{"formula": "SrZnF4", "sg": "I41/a", "case": "(001) slab, outermost layer 2 F, subsurface SrZn, from the bulk band edges", "xc": "HSE06", "electron affinity [eV]": 2.3}
{"formula": "NbW5", "sg": "Cmmm", "case": "(110) slab, outermost layer a half-occupied layer of Nb, subsurface W", "xc": "r²SCAN", "surface energy [J/m²]": 3.7}
{"formula": "BaLaAgSe2S", "sg": "Cmcm", "case": "N on S's site", "xc": "HSE06", "transition level above valence band (0/-1) [eV]": 0.46, "transition level below conduction band (0/-1) [eV]": 1.85}
{"formula": "Cu3P4S3Br3", "sg": "Pnma", "case": "F on Br's site, site 8d at 0.2 0.05 0.84, in equilibrium with the phases into which the crystal would decompose", "xc": "r2SCAN with HSE06 band edges", "formation energy with Fermi level at valence band top (charge 0) [eV]": 1.53, "formation energy with Fermi level at valence band top (charge -1) [eV]": 4.35}